Calculated properties

| compound | symmetry | case | method | Li atoms taken up per formula unit |
|---|---|---|---|---|
| V5O6 | C2/m | element: Li | the filling of voids (a learned potential's choice of filling) | 1 |